First-principles data

[rev-vdW-DF2] 5-layer stack of BN in Ab Ca Ac Ca Ac stacking, registry given bottom first, anions in caps (remark: not checked against measurements; this method probably binds layers somewhat too strongly): binding energy per interface between layers = 21.22 meV/Å²
[rev-vdW-DF2] 5-layer WSe2 (AbA/CaC/BcB/CaC/AcA stacking), registry given bottom first, anions in caps (remark: not checked against measurements; sensitive to the choice of valence shells): binding energy per interface between layers = 22.63 meV/Å²
[rev-vdW-DF2] two α-In2Se3-type In2S3 layers, the upper one fourfold side up and the lower one fourfold side down, sliding from AbBcA BaCcB to AbBcA CbAaC stacking, with +2% biaxial strain applied, stacking notation starts at the bottom, capitals mark anions (remark: not checked against measurements; this method probably binds layers somewhat too strongly): Eb = 16.90 meV/Å²
[rev-vdW-DF2] 5-layer stack of WS2 in AbA BcB CaC AcA BaB stacking, registry given bottom first, anions in caps (remark: not checked against measurements; this method probably binds layers somewhat too strongly): binding energy per interface between layers = 22.63 meV/Å²